Calculated properties

PBEsol ΔSCF on HSE06+D3(BJ) geometries run on amorphous HfO2 on monolayer MoS2, O atom (bonded to 2 Hf at 1.96 to 1.98 Å with an angle of 136°; 3.1 Å from the defect's centre; 2.1 Å into the amorphous HfO2 from the interface) at an O dangling bond (backed by three Hf) (charge -1; 2.0 Å into the amorphous HfO2 from the interface) in a stack (remark: atoms' shifts narrowly missed their lab check; one small model of the interface) finished: change in the same atom's O 1s binding energy on introducing the defect = -0.19 eV, initial-state contribution to the O 1s core-level shift relative to the same atom without the defect = -0.21 eV, final-state relaxation contribution to the O 1s BE shift vs. the same atom with no defect = 0.02 eV
HSE06 ΔSCF on r2SCAN+rVV10 geometries run on OH-terminated α-cristobalite SiO2(101) bearing 4.9 single Si–OH groups per square nanometer, C atom (in C6H18N3V; bonded to 3 H and N; one of 6 alike) of the adsorbed product of the step O-H* + V(NMe2)4 → O-V(NMe2)3* + HNMe2, 0.61 nm⁻² coverage (remark: not checked against measurements; the product may have lower forms) finished: shift in C 1s core ionisation energy relative to carbon attached to 4 H in CH4 gas = 0.15 eV